DFT results

| Compound | Space group | System | Method | Calculated band-gap energy [eV] | observed |
|---|---|---|---|---|---|
| Al5NAs3Sb | Cm | - | r2SCAN | 0.00 | - |
| ε-Fe2N-type ditungsten carbide | - | uniaxially strained by +1.6% along [0001] | HSE12s | 0.00 | unstrained W2C (orthorhombic, Pbcn): band gap 0 eV (metallic, no gap) |